CuPd(110) on In₂O₃(011̄2) (corundum structure); r²SCAN+rVV10 with HSE06 band edges; electron Schottky barrier 0.22 eV
β-Al0.5In0.5GaO3/β-Al0.75In0.25GaO3 on β-Al0.75In0.25GaO3(010); a dielectric-dependent hybrid + spin-orbit coupling; electron barrier from the first layer into the second layer 0.636 eV; computed energy gap of the first layer 4.700 eV; computed energy gap of the second layer 5.548 eV
amorphous ZrO₂–crystalline PdRu interface; r²SCAN (remark: a learned potential made the glass); Φm,vac (separated metal slab) 5.040 eV; unrelaxed Wad 1.453 J m-2
V3Si on Si(001), with segregated Te; r²SCAN with HSE06 band edges (remark: this method failed its lab check); electron Schottky barrier 0.39 eV; hole Schottky barrier 0.73 eV
Ga(010) on AlN(10−10) (wurtzite structure); r²SCAN+rVV10; interface distance d_int 2.00 Å
Li contact to AlP(110); r²SCAN; interfacial energy σ -1.96 J m-2
Zr₃GeO₈(001) covered by KCl(100); r²SCAN+rVV10; separation work 0.30 J m-2; minimum distance across the interface d_min 2.75 Å; potential step due to the interface dipole -1.34 eV
ScPt₃(111)/MnF₂(101) interface; r²SCAN+rVV10 with HSE06 band edges (remark: this method failed a lab check: a barrier's change between two metals on one substrate); electron Schottky barrier 2.82 eV; hole Schottky barrier 2.00 eV
amorphous ZrO₂–crystalline Ti₃Au interface, interfacial oxygen 4.5 nm⁻²; r²SCAN (remark: a learned potential made the glass); Φm,vac (separated metal slab) 4.102 eV; unrelaxed Wad 3.789 J m-2
Pt(111) on SrO-ended SrTiO3(001) (cubic perovskite structure); r²SCAN+rVV10 with HSE06 band edges; electron Schottky barrier 1.96 eV
CdSnP₂(101)/CdSiAs₂(101) heterojunction; HSE06 (remark: not checked against measurements); hole barrier from the film into the substrate -0.17 eV; electron barrier from the substrate into the film -0.43 eV
S in place of N at the interface of Pt(001) on GaN(0001), 1.42×10¹⁴ per cm²; HSE06 (remark: the reference site may not be converged; a lone dopant may differ; an idealized interface; the same calculation in r2SCAN failed its lab check on Si and Ge); ΔE_seg (GaN bulk → interface) -2.10 eV
WS₂(0001) covered by trigonal Si₃N₄(101̄0); r²SCAN+rVV10; separation work 0.63 J m-2; minimum distance across the interface d_min 2.33 Å; potential step due to the interface dipole 1.03 eV
3C-SiC channel with an amorphous ZrN₀.₁₉O₁.₇₁ dielectric; r²SCAN with hybrid band edges (remark: a learned potential made the glass; this method failed its lab check); conduction-band offset ΔEc (insulator relative to the semiconductor) 1.655 eV; valence-band offset ΔEv (hole barrier) 0.86 eV
ZnTe(100)/AgSbF₆(100) heterojunction; r²SCAN+rVV10 with HSE06 band edges; hole barrier from the film into the substrate 2.51 eV; electron barrier from the substrate into the film 1.21 eV
amorphous Ga0.8Sc0.2O1.09N0.27 on GaN; r²SCAN (remark: a learned potential made the glass); density of the dielectric 4.756 g/cm^3; ε∞ of the gate dielectric 3.915
NiAl(110) on ZrO₂(001) (baddeleyite structure); r²SCAN+rVV10; interface distance d_int 1.54 Å
amorphous HfSiO₄–crystalline Hf interface, interfacial oxygen 4.5 nm⁻²; r²SCAN (remark: a learned potential made the glass; this method failed its lab check); effective work function (EWF) 3.958 eV
F as an interstitial at the interface of Mo(110) on 4H-SiC(0001), 1.22×10¹⁴ per cm²; r²SCAN (remark: another sort of site lies lower; a lone dopant may differ; an idealized interface; this method failed its lab check on Si and Ge); change in the conduction-band Schottky barrier with dopant segregation (doped − undoped) -0.11 eV
V₂O₅(001) covered by PdCoO₂(0001); r²SCAN+rVV10; minimum distance across the interface d_min 1.93 Å; potential step due to the interface dipole -2.46 eV
Pm-3m BaMoO3(111) on I4/mmm VNi3(112); r²SCAN+rVV10; separation work 3.14 J m-2; minimum distance across the interface d_min 2.26 Å; junction contact potential -1.20 eV
Zn(0001) contact to single-layer phosphorene; r²SCAN+rVV10 with HSE06 band edges (remark: this method failed a lab check: a barrier's change between two contacts, against spectra); electron Schottky barrier 0.324 eV; hole Schottky barrier 1.193 eV
MgEr contact to Si(110); r²SCAN; interfacial energy σ -0.78 J m-2
Ge(110)/MoO₃(100) heterojunction; r²SCAN+rVV10 with HSE06 band edges; hole barrier from the film into the substrate 3.09 eV; electron barrier from the substrate into the film 0.56 eV